Calculated properties

Calculations on Ni3Bi2Se2 (C2/m) with Meep, on r2SCAN+rVV10 yield a wire-grid polarizer extinction ratio at 193 nm of 11.6 dB and a WGP transmittance at 193 nm of 24 %.

With Meep, on r2SCAN+U with the gap of HSE06, we obtain for NiFe₂Ti₃(PO₄)₆ (R3, #146) a wire-grid polarizer extinction ratio at 193 nm of 9.9 dB and a WGP transmittance at 193 nm of 47 %.

With an index that was given by hand, we obtain for Gd2SiI2 (P-3m1) (gap: HSE06, wavelength: 193, period: 100, width: 30, height: 150) (remark: with an index that was given by hand) a wire-grid polarizer extinction ratio at 193 nm of 28.3 dB, a WGP transmittance at 193 nm of 33 %, a film n at 193 nm of 2.89 and an extinction coefficient k of the film at 193 nm of 2.67.

Calculations on HfNb₂C₃ (P3̄m1, #164) with Meep, on r2SCAN yield a wire-grid polarizer extinction ratio at 193 nm of 25.2 dB and a WGP transmittance at 193 nm of 31 %.

Calculations on Ho6TaO12 (R-3) with Meep, on r2SCAN with the gap of HSE06 yield a wire-grid polarizer extinction ratio at 193 nm of 10.2 dB and a WGP transmittance at 193 nm of 47 %.

With Meep, on r2SCAN, we obtain for B2 CoAl (gap: HSE06, wavelength: 193, period: 100, width: 30, height: 150) a wire-grid polarizer extinction ratio at 193 nm of 29.3 dB and a WGP transmittance at 193 nm of 28 %.

With Meep, on r2SCAN, we obtain for MgCuZn (Imma) a wire-grid polarizer extinction ratio at 193 nm of 4.4 dB and a WGP transmittance at 193 nm of 23 %.

Calculations on SrGeO₃ (P2₁/c, #14) with Meep, on r2SCAN with the gap of HSE06 yield a wire-grid polarizer extinction ratio at 193 nm of 4.6 dB and a WGP transmittance at 193 nm of 74 %.

With Meep, on r2SCAN, we obtain for Sc6Co2Ru (Immm) a wire-grid polarizer extinction ratio at 193 nm of 10.3 dB and a WGP transmittance at 193 nm of 26 %.

Calculations on HoPdGa₂ (Cmcm, #63) with Meep, on r2SCAN yield a wire-grid polarizer extinction ratio at 193 nm of 17.8 dB and a WGP transmittance at 193 nm of 28 %.

With Meep, on r2SCAN with the gap of HSE06, we obtain for La₃Ga₃Al₂SnO₁₄ (P321, #150) a wire-grid polarizer extinction ratio at 193 nm of 5.9 dB and a WGP transmittance at 193 nm of 67 %.

Calculations on CaMnO₂Cl (C2/m, #12) with Meep, on r2SCAN with the gap of HSE06 yield a wire-grid polarizer extinction ratio at 193 nm of 12.9 dB and a WGP transmittance at 193 nm of 48 %.